Simulation summary

- Ru(0001)-p(2×2)-O (θ = 1/4, hcp sites), Br atom (in Br2Si; bonded to Si, and to Ru of the surface) of reacted SiBr4 (split into Br2Si (on O and Ru) and 2 × Br (on Ru)), coverage 0.99 per nm²: r2SCAN ΔSCF on r2SCAN+rVV10 geometries (remark: its lab check passed, but had no case like this; other products may be lower) bromine 3d5/2 electron binding energy below the Fermi level after calibration against a single experimental peak 68.88 eV
- gaseous tantalum pentabromide (TaBr5), Br atom (bonded to Ta; Br-Ta 2.48 Å; one of 2 alike), isolated molecule: RPBE ΔSCF on r2SCAN+rVV10 geometries (remark: its lab check passed, but lacked some of these elements) Br 3d5/2 BE (vs. E_vac, one-point calibration to experiment) 75.48 eV, Br 3d5/2 core-level shift with respect to H-bound Br in gaseous HBr -1.88 eV